First-principles data

- cobalt boride CoB (space group Pnma, No. 62), (100) surface plane, 10.2 Å film: DFT (PBEsol) density of states at the Fermi level 0.433 states/eV per atom
- titanium niobium aluminum carbide Ti3NbAl2C2 (space group P3m1, No. 156), Cl replacing C (Cl_{C}) (next to 6 Ti), 1 in 8: DFT (PBE) density of states within about 0.4 eV of the Fermi level 0.425 states/eV per atom
- lanthanum yttrium oxide LaYO3 (space group P-3m1, No. 164), (11-20) surface plane, 7.5 Å film: HSE06 hybrid DFT calculated smallest direct gap 3.877 eV
- spinel ZnCr2O4, neutral O-site vacancy (V_{O}), 28-atom cell: DFT (PBEsol) (remark: not the ground state) net spin moment of the cell 24 μB, largest spin moment on one atom 2.850 μB
- rocksalt ZrN(110) surface (space group Fm-3m, No. 225), 8.1 Å film: DFT (PBE) density of states within about 0.2 eV of the Fermi level 0.509 states/eV per atom
- ordered Ge1.5Si1.5N4 (space group P-6, No. 174), In replacing Ge (In_{Ge}), 1 in 6: DFT (PBE) lattice constant a 8.015 Å, lattice constant c 3.040 Å, mean distance from the doped site to its 4 nearest neighbours 2.049 Å, change in volume per atom 3.460 %
- molybdenum tungsten oxide MoW2O9 (space group Cmmm, No. 65): SevenNet-l3i5 (machine-learned potential) bulk modulus 157 GPa
- indium gallium nitride In2GaN3 (space group C2/m, No. 12), under +2.25% of biaxial strain in the (10-10) plane ({211} on the underlying cubic axes): DFT (PBE) calculated widest gap near the Fermi level 0.419 eV, calculated gap between filled and empty levels 0.419 eV